First-principles data

a-InGaZnO4 with interstitial H (average over samples) was studied in r²SCAN (remark: a learned potential made the glass; the activation energy is too high, to judge by measurements), where its E_m (long-range, from the deepest site), q = +1 equals 1.33 eV.